Calculated properties

1. AlSe in #225: mTASK density of states within about 0.2 eV of the Fermi energy 0.398 states/eV per atom, average band velocity magnitude at E_F 9.101 10⁵ m/s
2. Ca2CoPt3 in #166: HISS (remark: not the ground state; without LO-TO splitting) ω_max(Γ) 255 cm⁻¹